Simulation summary

[SOGGA] CdGa4Bi4S (Cm), neutral lithium interstitial, supercell size: 30 atoms: calculated energy separation between the highest filled and lowest empty states = 0.000 eV
[r2SCAN] BaSrCd2Hg2 (Imm2): E_form = -0.39 eV/atom
[PBEsol] CaF2 (Fm-3m), (311) surface, 4.9 Å film: calculated band gap Eg = 5.30 eV [experimental value: bulk CaF2 (Fm-3m): band gap = 12.5 eV]
[r2SCAN] LaYSbBi (R3m), As substituting for Sb, 1 in 7: D(E) averaged from about 0.4 eV below to about 0.4 eV above EF = 0.134 states/eV per atom
[HISS] Nb4NiPt (P4mm): D(E) averaged from about 0.4 eV below to about 0.4 eV above EF = 0.648 states/eV per atom, enthalpy of mixing ΔH_mix from the P4/nmm end members Nb2Pt and Nb2Ni = -7.334 meV per atom
[HISS] Rb4Hg2O (C2/m), (110) surface, 8.2 Å film: calculated band gap Eg = 0.00 eV
[r2SCAN+D3(BJ)-ATM] K2AuAgO4 (Pm), silver-site mercury, sublattice concentration 1/4 (remark: doubtful: it relaxed to a cell whose proportions differ from the given one's by over 8%): energy of substitution = 0.24 eV
[PET-MAD-S 1.6+D3(BJ) (machine-learned potential)] In2Al2As3Sb (Amm2): E_form = -0.38 eV/atom
[HISS] NiCuAl3 (R3m), (11-20) surface, 6.9 Å film (remark: doubtful): D(E) averaged from about 0.2 eV below to about 0.2 eV above EF = 0.307 states/eV per atom
[PBEsol] U2TlSe6 (100) (Immm), 5.9 Å slab (remark: doubtful): maximum spin magnetic moment on a single atom = 2.195 μB
[HSE06] TiIrZn2 (110) (F-43m), 10.8 Å slab: calculated band gap Eg = 0.00 eV
[PBEsol] Cd2Zn3SSe4 (C2): bulk modulus B0 = 62 GPa